Simulation summary

Within r2SCAN + harmonic transition-state theory, F hopping between interstitial positions in Ti2AlC [P63/mmc, no. 194] (direction of maximum diffusivity, lying in (001), in 1 bar HF + 1 bar H2, extrapolated from the dilute limit ignoring compound formation) (remark: not checked against measurements; one saddle of the network is mostly a move of host atoms, with an assumed prefactor; beyond the dilute limit, so only a formal value) is found to have a log10 of the permeability in atoms/(m s) (100 °C) of 11.2 and a log10 of the permeability in atoms/(m s) (400 °C) of 14.2.

the reaction Ru(hfac)2(CO)2* → Ru(hfac)2(CO)* + CO* on Ru(0001) precovered with 23.9 B per nm² (1.59 nm² cell, hfac: hexafluoroacetylacetonate) was studied in harmonic transition-state theory on r2SCAN+rVV10//rev-vdW-DF2 (remark: the same calculation in rev-vdW-DF2 missed its lab check on clean surfaces' barriers; the barrier may be too high, as the path starts above the reactants' lowest state; the search may have missed a lower arrangement of the layer; may be too fast, as any rise to the separated fragments isn't counted), where its log10 of the forward rate constant in s⁻¹ (200 °C) equals -3.4, its log10 of the forward rate constant in s⁻¹ (300 °C) equals -0.5, its log10 of the forward rate constant in s⁻¹ (400 °C) equals 1.5 and its log10 of the reaction probability per collision from the gas (300 °C) equals -9.0.